With PBEsol (partly with r²SCAN force constants) + T-matrix and Boltzmann transport, we obtain for Se incorporated on the C sublattice (Se_C) in 3C-SiC (charge state +1, 1 unpaired electron, free-carrier scattering neglected, defect concentration 1 × 10²⁰ cm⁻³) (remark: the same calculation in r2SCAN missed its lab check on dopants that give free carriers; the defect's scattering is probably a little low; leaves out scattering by the defect's spin or reorientation) a mean inverse phonon lifetime at 2 THz from defect-induced force-constant changes alone of 0.056 ns⁻¹, a mean inverse phonon lifetime at 3 THz from defect-induced force-constant changes alone of 0.35 ns⁻¹, a mean inverse phonon lifetime at 4 THz from defect-induced force-constant changes alone of 1.5 ns⁻¹, a mean inverse phonon lifetime at 6 THz from defect-induced force-constant changes alone of 21 ns⁻¹, a mean inverse phonon lifetime at 8 THz from defect-induced force-constant changes alone of 120 ns⁻¹ and a mean inverse phonon lifetime at 12 THz from defect-induced force-constant changes alone of 59 ns⁻¹.
With HSE06 (partly with r²SCAN force constants) + T-matrix and Boltzmann transport, we obtain for P incorporated on the Al sublattice (P_Al) in Al1 As1 (with 1 × 10²⁰ cm⁻³ of charge-neutral defects) (remark: the same calculation in r2SCAN missed its lab check; from a small supercell, whose images affect the defect strongly; the force constants are rough) a mean inverse phonon lifetime at 0.5 THz from defect-induced force-constant changes alone of 0.34 ns⁻¹, a mean inverse phonon lifetime at 1 THz from defect-induced force-constant changes alone of 8.7 ns⁻¹, a mean inverse phonon lifetime at 1.5 THz from defect-induced force-constant changes alone of 140 ns⁻¹, a mean inverse phonon lifetime at 2 THz from defect-induced force-constant changes alone of 220 ns⁻¹, a mean inverse phonon lifetime at 3 THz from defect-induced force-constant changes alone of 68 ns⁻¹ and a mean inverse phonon lifetime at 4 THz from defect-induced force-constant changes alone of 53 ns⁻¹.
Calculations on Ge incorporated on the In sublattice (Ge_In) in Ga1 In1 O4 Zn1 in R3m (ordered approximant, net defect charge +1 e, 1×10²⁶ defects/m³, e-ph scattering omitted) with HSE06 (partly with r²SCAN force constants) + T-matrix and Boltzmann transport (remark: the same calculation in r2SCAN missed its lab check on dopants that give free carriers; the defect's scattering is probably a little low; the real, disordered material conducts heat much less well) yield a mean inverse phonon lifetime at 0.5 THz from defect-induced force-constant changes alone of 0.0045 ns⁻¹, a mean inverse phonon lifetime at 1 THz from defect-induced force-constant changes alone of 0.064 ns⁻¹, a mean inverse phonon lifetime at 1.5 THz from defect-induced force-constant changes alone of 0.31 ns⁻¹, a mean inverse phonon lifetime at 2 THz from defect-induced force-constant changes alone of 0.93 ns⁻¹, a mean inverse phonon lifetime at 3 THz from defect-induced force-constant changes alone of 42 ns⁻¹ and a mean inverse phonon lifetime at 4 THz from defect-induced force-constant changes alone of 39 ns⁻¹.
Calculations on Ag incorporated on the Ga sublattice (Ag_Ga) in Ga1 N1 (q = -2, defect density 1×10²⁰ cm⁻³, without phonon-carrier scattering) with PBEsol (partly with r²SCAN force constants) + T-matrix and Boltzmann transport (remark: the same calculation in r2SCAN missed its lab check on dopants that give free carriers; the defect's scattering is probably a little low) yield a mean inverse phonon lifetime at 1 THz from defect-induced force-constant changes alone of 0.15 ns⁻¹, a mean inverse phonon lifetime at 1.5 THz from defect-induced force-constant changes alone of 0.92 ns⁻¹, a mean inverse phonon lifetime at 2 THz from defect-induced force-constant changes alone of 7.2 ns⁻¹, a mean inverse phonon lifetime at 3 THz from defect-induced force-constant changes alone of 87 ns⁻¹, a mean inverse phonon lifetime at 4 THz from defect-induced force-constant changes alone of 76 ns⁻¹ and a mean inverse phonon lifetime at 6 THz from defect-induced force-constant changes alone of 76 ns⁻¹.
With HSE06 (partly with r²SCAN force constants) + T-matrix and Boltzmann transport, we obtain for Si incorporated on the Ga sublattice (Si_Ga) in monoclinic Ga2O3 (tetrahedrally coordinated Ga site, charge state +1, free-carrier scattering neglected, defect concentration 1 × 10²⁰ cm⁻³) (remark: the same calculation in r2SCAN missed its lab check on dopants that give free carriers; the defect's scattering is probably a little low) a mean inverse phonon lifetime at 1.5 THz from defect-induced force-constant changes alone of 2.1 ns⁻¹, a mean inverse phonon lifetime at 2 THz from defect-induced force-constant changes alone of 20 ns⁻¹, a mean inverse phonon lifetime at 3 THz from defect-induced force-constant changes alone of 57 ns⁻¹, a mean inverse phonon lifetime at 4 THz from defect-induced force-constant changes alone of 60 ns⁻¹ and a mean inverse phonon lifetime at 6 THz from defect-induced force-constant changes alone of 45 ns⁻¹.
Calculations on an interstitial As atom (As_i) in Si (q = +1, defect density 1×10²⁰ cm⁻³, without phonon-carrier scattering) with PBEsol (partly with r²SCAN force constants) + T-matrix and Boltzmann transport (remark: the same calculation in r2SCAN missed its lab check on dopants that give free carriers; from a small supercell, whose images affect the defect strongly) yield a mean inverse phonon lifetime at 1 THz from defect-induced force-constant changes alone of 0.31 ns⁻¹, a mean inverse phonon lifetime at 1.5 THz from defect-induced force-constant changes alone of 2.1 ns⁻¹, a mean inverse phonon lifetime at 2 THz from defect-induced force-constant changes alone of 13 ns⁻¹, a mean inverse phonon lifetime at 3 THz from defect-induced force-constant changes alone of 110 ns⁻¹, a mean inverse phonon lifetime at 4 THz from defect-induced force-constant changes alone of 110 ns⁻¹ and a mean inverse phonon lifetime at 6 THz from defect-induced force-constant changes alone of 120 ns⁻¹.
With r²SCAN + T-matrix and Boltzmann transport, we obtain for Mo on C's site in C in Fd-3m (neutral, 2 unpaired electrons, 1e20 defects/cm³) (remark: this method missed its lab check; leaves out scattering by the defect's spin or reorientation) a mean inverse phonon lifetime at 4 THz from defect-induced force-constant changes alone of 0.61 ns⁻¹, a mean inverse phonon lifetime at 6 THz from defect-induced force-constant changes alone of 3.6 ns⁻¹, a mean inverse phonon lifetime at 8 THz from defect-induced force-constant changes alone of 15 ns⁻¹, a mean inverse phonon lifetime at 12 THz from defect-induced force-constant changes alone of 330 ns⁻¹, a mean inverse phonon lifetime at 16 THz from defect-induced force-constant changes alone of 180 ns⁻¹ and a mean inverse phonon lifetime at 24 THz from defect-induced force-constant changes alone of 120 ns⁻¹.
With HSE06 (partly with r²SCAN force constants) + T-matrix and Boltzmann transport, we obtain for Ge incorporated on the Ga sublattice (Ge_Ga) in Ga1 P1 (q = +1, defect density 1×10²⁰ cm⁻³, without phonon-carrier scattering) (remark: the same calculation in r2SCAN missed its lab check on dopants that give free carriers; the defect's scattering is probably a little low) a mean inverse phonon lifetime at 0.5 THz from defect-induced force-constant changes alone of 0.00050 ns⁻¹, a mean inverse phonon lifetime at 1 THz from defect-induced force-constant changes alone of 0.0084 ns⁻¹, a mean inverse phonon lifetime at 1.5 THz from defect-induced force-constant changes alone of 0.048 ns⁻¹, a mean inverse phonon lifetime at 2 THz from defect-induced force-constant changes alone of 0.26 ns⁻¹ and a mean inverse phonon lifetime at 3 THz from defect-induced force-constant changes alone of 6.7 ns⁻¹.
With HSE06 (partly with r²SCAN force constants) + T-matrix and Boltzmann transport, we obtain for Mo incorporated on the Al sublattice (Mo_Al) in Al1 N1 (charge state +1, 2 unpaired electrons, free-carrier scattering neglected, defect concentration 1 × 10²⁰ cm⁻³) (remark: the same calculation in r2SCAN missed its lab check on dopants that give free carriers; the defect's scattering is probably a little low; leaves out scattering by the defect's spin or reorientation) a mean inverse phonon lifetime at 2 THz from defect-induced force-constant changes alone of 0.67 ns⁻¹, a mean inverse phonon lifetime at 3 THz from defect-induced force-constant changes alone of 4.9 ns⁻¹, a mean inverse phonon lifetime at 4 THz from defect-induced force-constant changes alone of 36 ns⁻¹, a mean inverse phonon lifetime at 6 THz from defect-induced force-constant changes alone of 65 ns⁻¹, a mean inverse phonon lifetime at 8 THz from defect-induced force-constant changes alone of 67 ns⁻¹ and a mean inverse phonon lifetime at 12 THz from defect-induced force-constant changes alone of 40 ns⁻¹.
With HSE06 (partly with r²SCAN force constants) + T-matrix and Boltzmann transport, we obtain for H incorporated on the N sublattice (H_N) in zinc-blende BN (charge state +1, 1 unpaired electron, free-carrier scattering neglected, defect concentration 1 × 10²⁰ cm⁻³) (remark: the same calculation in r2SCAN missed its lab check on dopants that give free carriers; the defect's scattering is probably a little low; leaves out scattering by the defect's spin or reorientation; from a small supercell, whose images affect the defect strongly) a mean inverse phonon lifetime at 3 THz from defect-induced force-constant changes alone of 1.6 ns⁻¹, a mean inverse phonon lifetime at 4 THz from defect-induced force-constant changes alone of 9.7 ns⁻¹, a mean inverse phonon lifetime at 6 THz from defect-induced force-constant changes alone of 410 ns⁻¹, a mean inverse phonon lifetime at 8 THz from defect-induced force-constant changes alone of 47 ns⁻¹, a mean inverse phonon lifetime at 12 THz from defect-induced force-constant changes alone of 220 ns⁻¹ and a mean inverse phonon lifetime at 16 THz from defect-induced force-constant changes alone of 160 ns⁻¹.
Calculations on Zn on Mg's site in MgO in Fm-3m (neutral, 1e20 defects/cm³) with r²SCAN + T-matrix and Boltzmann transport (remark: this method missed its lab check) yield a mean inverse phonon lifetime at 2 THz from defect-induced force-constant changes alone of 0.018 ns⁻¹, a mean inverse phonon lifetime at 3 THz from defect-induced force-constant changes alone of 0.089 ns⁻¹, a mean inverse phonon lifetime at 4 THz from defect-induced force-constant changes alone of 0.28 ns⁻¹, a mean inverse phonon lifetime at 6 THz from defect-induced force-constant changes alone of 1.7 ns⁻¹, a mean inverse phonon lifetime at 8 THz from defect-induced force-constant changes alone of 23 ns⁻¹ and a mean inverse phonon lifetime at 12 THz from defect-induced force-constant changes alone of 15 ns⁻¹.
With PBEsol (partly with r²SCAN force constants) + T-matrix and Boltzmann transport, we obtain for Li on In's site in bixbyite In2O3 in Ia-3 (C2-symmetric In site, charge -2, no free-carrier scattering, 1e20 defects/cm³) (remark: the same calculation in r2SCAN missed its lab check on dopants that give free carriers; the defect's scattering is probably a little low; the change in the bonds probably reaches beyond the atoms calculated; rough, as an atom is too loosely held to be harmonic) a mean inverse phonon lifetime at 0.5 THz from defect-induced force-constant changes alone of 0.098 ns⁻¹, a mean inverse phonon lifetime at 1 THz from defect-induced force-constant changes alone of 5.9 ns⁻¹, a mean inverse phonon lifetime at 1.5 THz from defect-induced force-constant changes alone of 39 ns⁻¹, a mean inverse phonon lifetime at 2 THz from defect-induced force-constant changes alone of 64 ns⁻¹, a mean inverse phonon lifetime at 3 THz from defect-induced force-constant changes alone of 48 ns⁻¹ and a mean inverse phonon lifetime at 4 THz from defect-induced force-constant changes alone of 76 ns⁻¹.
Calculations on As incorporated on the O sublattice (As_O) in O1 Zn1 (q = -1, defect density 1×10²⁰ cm⁻³, without phonon-carrier scattering) with HSE06 (partly with r²SCAN force constants) + T-matrix and Boltzmann transport (remark: the same calculation in r2SCAN missed its lab check on dopants that give free carriers; the defect's scattering is probably a little low; the longest shear waves are probably too slow) yield a mean inverse phonon lifetime at 0.5 THz from defect-induced force-constant changes alone of 0.048 ns⁻¹ and a mean inverse phonon lifetime at 1 THz from defect-induced force-constant changes alone of 0.81 ns⁻¹.
Calculations on As on Al's site in alpha-Al2O3 in R-3c (charge -2, As relaxed off the site, no free-carrier scattering, 1e20 defects/cm³) with r²SCAN + T-matrix and Boltzmann transport (remark: this method missed its lab check on dopants that give free carriers; the defect's scattering is probably a little low) yield a mean inverse phonon lifetime at 2 THz from defect-induced force-constant changes alone of 2.1 ns⁻¹, a mean inverse phonon lifetime at 3 THz from defect-induced force-constant changes alone of 12 ns⁻¹, a mean inverse phonon lifetime at 4 THz from defect-induced force-constant changes alone of 110 ns⁻¹, a mean inverse phonon lifetime at 6 THz from defect-induced force-constant changes alone of 260 ns⁻¹, a mean inverse phonon lifetime at 8 THz from defect-induced force-constant changes alone of 240 ns⁻¹ and a mean inverse phonon lifetime at 12 THz from defect-induced force-constant changes alone of 260 ns⁻¹.
With r²SCAN + T-matrix and Boltzmann transport, we obtain for Hf incorporated on the B sublattice (Hf_B) in zinc-blende BP in F-43m (1×10²⁰ cm⁻³ defects in the +1 charge state, Hf displaced from the lattice site on relaxation, without phonon–carrier scattering) (remark: this method missed its lab check on dopants that give free carriers) a mean inverse phonon lifetime at 1.5 THz from defect-induced force-constant changes alone of 0.14 ns⁻¹, a mean inverse phonon lifetime at 2 THz from defect-induced force-constant changes alone of 0.47 ns⁻¹, a mean inverse phonon lifetime at 3 THz from defect-induced force-constant changes alone of 2.6 ns⁻¹, a mean inverse phonon lifetime at 4 THz from defect-induced force-constant changes alone of 9.7 ns⁻¹, a mean inverse phonon lifetime at 6 THz from defect-induced force-constant changes alone of 150 ns⁻¹ and a mean inverse phonon lifetime at 8 THz from defect-induced force-constant changes alone of 170 ns⁻¹.
Calculations on interstitial Zn in zinc-blende GeSi in F-43m (ordered model, neutral, 1e20 defects/cm³) with PBEsol (partly with r²SCAN force constants) + T-matrix and Boltzmann transport (remark: the same calculation in r2SCAN missed its lab check; from a small supercell, whose images affect the defect strongly; the real, disordered material conducts heat much less well) yield a mean inverse phonon lifetime at 0.5 THz from defect-induced force-constant changes alone of 0.014 ns⁻¹, a mean inverse phonon lifetime at 1 THz from defect-induced force-constant changes alone of 0.22 ns⁻¹, a mean inverse phonon lifetime at 1.5 THz from defect-induced force-constant changes alone of 1.4 ns⁻¹, a mean inverse phonon lifetime at 2 THz from defect-induced force-constant changes alone of 17 ns⁻¹, a mean inverse phonon lifetime at 3 THz from defect-induced force-constant changes alone of 41 ns⁻¹ and a mean inverse phonon lifetime at 4 THz from defect-induced force-constant changes alone of 28 ns⁻¹.